Computed values

r²SCAN, against HSE06's band edges gives a platinum atom occupying a magnesium lattice site in Mg<sub>3</sub>CdS<sub>4</sub> in P-43m a defect's donor level, below the conduction-band bottom of 2.35 eV, a defect's acceptor level, above the valence-band top of 2.43 eV and a defect's deepest level, from the nearer band edge of 1.42 eV.
a hydrogen-like model (on r²SCAN's band mass) predicts that a silver interstitial in Ba<sub>2</sub>CaO<sub>3</sub> in P-3m1 (remark: a hydrogen-like estimate) has a defect's donor level, below the conduction-band bottom of 0.01 eV.
r²SCAN+rVV10, against HSE06's band edges predicts that interstitial Ni in wurtzite InSb in P63mc has a defect's donor level, below the conduction-band bottom of 0.18 eV and a defect's deepest level, from the nearer band edge of 0.18 eV.
r²SCAN+rVV10, against HSE06's band edges gives B on Ge's site in Ge4SeS3 in P-1 a defect's donor level, below the conduction-band bottom of 0.57 eV, a defect's acceptor level, above the valence-band top of 1.06 eV and a defect's deepest level, from the nearer band edge of 0.57 eV.
r²SCAN, against HSE06's band edges predicts that a phosphorus atom occupying a sulfur lattice site in GeSiS<sub>4</sub> in I-4 has a defect's donor level, below the conduction-band bottom of 2.51 eV, a defect's acceptor level, above the valence-band top of 2.07 eV and a defect's deepest level, from the nearer band edge of 1.51 eV.
r²SCAN, against HSE06's band edges gives a sulfur interstitial in YSc<sub>2</sub>N<sub>3</sub> in P-3m1 a defect's donor level, below the conduction-band bottom of 0.51 eV and a defect's deepest level, from the nearer band edge of 0.40 eV.
r²SCAN+rVV10, against HSE06's band edges gives As on Se's site in Ge4Se9 in Pca21 a defect's donor level, below the conduction-band bottom of 1.63 eV, a defect's acceptor level, above the valence-band top of 1.37 eV, a defect's deepest level, from the nearer band edge of 0.91 eV, a peak of the defect's emission of 1.11 eV and a defect's classical barrier to capture of 1.18 eV.
r²SCAN+rVV10, against HSE06's band edges gives a chlorine interstitial in monoclinic germanium monophosphide a defect's donor level, below the conduction-band bottom of 0.63 eV, a defect's acceptor level, above the valence-band top of 0.49 eV and a defect's deepest level, from the nearer band edge of 0.49 eV.
r²SCAN, against HSE06's band edges predicts that Cu on Si's site in 6H-SiC in P63mc has a defect's donor level, below the conduction-band bottom of 2.40 eV and a defect's deepest level, from the nearer band edge of 1.40 eV.
a hydrogen-like model (on r²SCAN+rVV10's band mass) gives interstitial Ag in Bi4SeS5 in C2/m (remark: a hydrogen-like estimate) a defect's donor level, below the conduction-band bottom of 0.00 eV.
r²SCAN+rVV10, against HSE06's band edges predicts that a carbon interstitial in CdI2-type silicon(IV) sulfide has a defect's donor level, below the conduction-band bottom of 0.55 eV, a defect's acceptor level, above the valence-band top of 2.19 eV and a defect's deepest level, from the nearer band edge of 0.84 eV.
r²SCAN, against HSE06's band edges predicts that a sodium interstitial in Sr<sub>2</sub>Hf<sub>3</sub>O<sub>8</sub> in C2/m has a defect's donor level, below the conduction-band bottom of 0.57 eV and a defect's deepest level, from the nearer band edge of 0.57 eV.
a hydrogen-like model (on r²SCAN+rVV10's band mass) gives a silver interstitial in MgHg<sub>2</sub>Te<sub>3</sub> in Cc (remark: a hydrogen-like estimate) a defect's donor level, below the conduction-band bottom of 0.01 eV and a defect's deepest level, from the nearer band edge of 0.01 eV.
r²SCAN+rVV10, against HSE06's band edges predicts that Ge on Te's site in Zn2TeSe in R3m has a defect's donor level, below the conduction-band bottom of 1.28 eV.
r²SCAN, against HSE06's band edges predicts that a ruthenium atom occupying a vanadium lattice site in BaV<sub>8</sub>O<sub>21</sub> in P-1 has a defect's donor level, below the conduction-band bottom of 1.08 eV, a defect's acceptor level, above the valence-band top of 1.85 eV, a defect's deepest level, from the nearer band edge of 1.08 eV, a peak of the defect's emission of 0.70 eV and a defect's classical barrier to capture of 0.19 eV.
r²SCAN, against HSE06's band edges predicts that a chromium atom occupying an aluminum lattice site in Al<sub>8</sub>SbAs<sub>7</sub> in F-43m has a defect's donor level, below the conduction-band bottom of 1.23 eV, a defect's acceptor level, above the valence-band top of 1.22 eV and a defect's deepest level, from the nearer band edge of 0.44 eV.
a hydrogen-like model (on r²SCAN's band mass) predicts that a lithium interstitial in chalcopyrite ZnGeSb<sub>2</sub> in I-42d (remark: a hydrogen-like estimate) has a defect's donor level, below the conduction-band bottom of 0.00 eV and a defect's deepest level, from the nearer band edge of 0.00 eV.
r²SCAN, against HSE06's band edges gives an antimony atom occupying a silicon lattice site in orthorhombic bismuth metasilicate in Cmc2<sub>1</sub> a defect's donor level, below the conduction-band bottom of 1.92 eV, a defect's acceptor level, above the valence-band top of 2.14 eV and a defect's deepest level, from the nearer band edge of 1.92 eV.
r²SCAN, against HSE06's band edges predicts that an antimony atom occupying a phosphorus lattice site in CdZnSi<sub>2</sub>P<sub>4</sub> in I-4 has a defect's donor level, below the conduction-band bottom of 1.89 eV and a defect's deepest level, from the nearer band edge of 0.25 eV.
a hydrogen-like model (on r²SCAN's band mass) predicts that interstitial scandium in ScGa<sub>7</sub>N<sub>8</sub> in Cm (remark: a hydrogen-like estimate) has a defect's donor level, below the conduction-band bottom of 0.03 eV.
a hydrogen-like model (on r²SCAN's band mass) predicts that interstitial Na in Sr3CaO4 in Pm-3m (remark: a hydrogen-like estimate) has a defect's donor level, below the conduction-band bottom of 0.01 eV and a defect's deepest level, from the nearer band edge of 0.01 eV.
r²SCAN, against HSE06's band edges predicts that a carbon interstitial in cubic trizirconium tetranitride has a defect's donor level, below the conduction-band bottom of 0.27 eV and a defect's deepest level, from the nearer band edge of 0.76 eV.
r²SCAN, against HSE06's band edges predicts that a chlorine interstitial in TbCuW<sub>2</sub>O<sub>8</sub> in P-1 (remark: 4f levels left out) has a defect's donor level, below the conduction-band bottom of 1.90 eV, a defect's acceptor level, above the valence-band top of 1.30 eV and a defect's deepest level, from the nearer band edge of 1.30 eV.
r²SCAN, against HSE06's band edges predicts that Ta on Si's site in β-Si3N4 in P63/m has a defect's donor level, below the conduction-band bottom of 2.59 eV, a defect's acceptor level, above the valence-band top of 4.37 eV and a defect's deepest level, from the nearer band edge of 2.59 eV.
a hydrogen-like model (on r²SCAN+rVV10's band mass) predicts that a magnesium interstitial in chalcopyrite CdSnSb<sub>2</sub> (remark: a hydrogen-like estimate) has a defect's donor level, below the conduction-band bottom of 0.00 eV and a defect's deepest level, from the nearer band edge of 0.01 eV.
r²SCAN, against HSE06's band edges predicts that a vanadium atom occupying an yttrium lattice site in monoclinic yttrium oxytungstate has a defect's donor level, below the conduction-band bottom of 2.15 eV, a defect's acceptor level, above the valence-band top of 3.91 eV and a defect's deepest level, from the nearer band edge of 2.26 eV.
r²SCAN+rVV10, against HSE06's band edges predicts that a germanium atom occupying an arsenic lattice site in arsenolite (arsenious oxide) in Fd-3m (remark: relaxed again to a volume 8% smaller than its try's) has a defect's donor level, below the conduction-band bottom of 4.71 eV, a dopant acceptor level above the valence-band top of 2.48 eV and a defect's deepest level, from the nearer band edge of 2.48 eV.
r²SCAN, against HSE06's band edges predicts that a hydrogen interstitial in Lu<sub>2</sub>O<sub>2</sub>(O<sub>2</sub>) in C2/m has a defect's donor level, below the conduction-band bottom of 3.77 eV, a defect's deepest level, from the nearer band edge of 2.16 eV, a defect's acceptor level, above the valence-band top of 2.16 eV and a formation energy of interstitial H⁺ at the valence-band top, from H2 gas of -1.04 eV.
r²SCAN, against HSE06's band edges gives a sulfur interstitial in hafnium titanate in P-1 a defect's donor level, below the conduction-band bottom of 2.32 eV, a defect's acceptor level, above the valence-band top of 3.46 eV and a defect's deepest level, from the nearer band edge of 2.44 eV.
r²SCAN+rVV10, against HSE06's band edges gives As on S's site in Sb16Se21S3 in P-1 a defect's donor level, below the conduction-band bottom of 1.02 eV, a defect's acceptor level, above the valence-band top of 0.45 eV and a defect's deepest level, from the nearer band edge of 0.45 eV.
r²SCAN, against HSE06's band edges predicts that a bromine interstitial in SnGeO<sub>4</sub> in Cmmm has a defect's donor level, below the conduction-band bottom of 0.42 eV, a defect's acceptor level, above the valence-band top of 2.57 eV and a defect's deepest level, from the nearer band edge of 1.42 eV.
r²SCAN, against HSE06's band edges predicts that interstitial H in LiMgAlSe3 in Cm has a defect's donor level, below the conduction-band bottom of 1.40 eV, a defect's deepest level, from the nearer band edge of 1.40 eV, a defect's acceptor level, above the valence-band top of 1.70 eV and a formation energy of interstitial H⁺ at the valence-band top of 0.16 eV.